First-principles data

Within r²SCAN, tetragonal Zn2Pt2Ba (I4/mmm) is found to have a phonon-induced electrical resistivity parallel to the basal plane at 300 K of 16.24 micro-ohm cm, a phonon-limited resistivity along the c axis at 300 K of 19.48 micro-ohm cm, an electron-phonon coupling strength λ of 0.258 and a mean free path of electrons at 300 K of 11.64 nm. Measurements on CdSe (wurtzite, P63mc) at ambient pressure find a zone-centre TO phonon of 20.5 meV, or 165 cm⁻¹ (4 K). Within vdW-DF3-opt1, rock-salt CdSe (pressurized to 0.5 GPa) (remark: without LO-TO splitting) is found to have a highest Γ-point phonon frequency of 101 cm^-1.